Task: estimate the MACE-MPA-0 (machine-learned potential) result for YLuO3 (space group P63/mmc).
Answer: cell volume per atom 15 Å³ per atom

Task: estimate the PET-MAD-S 1.6 (machine-learned potential) result for Ca₄Cl₅F₃ (space group #215).
Answer: cell volume per atom 21 Å³ per atom